According to r2SCAN+rVV10, atomic F adsorbed on bare diamond(100), with symmetric dimers (2×1) (surface coverage 0.99 /nm²) has a vacuum level shift upon adsorption of 0.15 eV. At the DD-PBE0 level, interstitial H in amorphous In-Ti oxide (In:Ti = 5:1) (Fermi level at the conduction band minimum, against ½H2) (remark: a learned potential made the glass; not checked against measurements; single trapped electrons weren't searched, and may be lower in hybrids) shows a standard deviation of the formation energy over sites, charge state +1 of 0.28 eV and a formation energy standard deviation across sites (charge -1, -1 state restricted to the hydride) of 0.28 eV. At the HISS + one-dimensional multiphonon theory with HSE06 coupling level, P on Ge's site next to a vacancy of Ge in zinc-blende SiGe (F-43m) (an ordered alloy, net spin 0 μB at charge +1 and 1 μB at charge 0, in a metastable form at charge 0) (remark: the same atoms are lower as another defect; such values missed their lab check badly, and real capture can be far faster) shows a σp(T = 300 K) for direct multiphonon capture of a hole at a defect of charge 0 of 8.4e-14 cm². At the PBE0-D3(BJ)//ωB97X-D3(BJ) level, the gas-phase dissociative ionization e⁻ + TaF4(NiPr2) → TaF3(NiPr2)⁺ (rearranged) + F + 2 e⁻ (remark: not checked against measurements) shows a thermochemical threshold Eth(0 K) of 11.92 eV.